Computed values

formula & symmetry & system & theory & result \\
\hline
MgAg₂TeSe₄ & Imma & magnesium-site copper (Cu_Mg), sublattice concentration 1/4 & DFT-r2SCAN & substitutional energy 2.91 eV \\
MnRuNiAl & F-43m & - & DFT (LDA) & D(E) averaged from about 0.2 eV below to about 0.2 eV above EF 0.746 states/eV per atom; mean Fermi speed 1.618 10⁵ m/s; spin polarization near the Fermi level 62.21 %; highest spin moment of any atom 2.986 Bohr magnetons \\
ordered Sr₁.₅Ca₁.₅Sn₅ & C2 & - & DFT-PBEsol & cell volume per atom 28.9 A^3/atom \\
In3Se4 & P-43m & P substituting for Se, 1 in 16 & HSE03 & D(E) averaged from about 0.4 eV below to about 0.4 eV above EF 0.256 states/eV per atom \\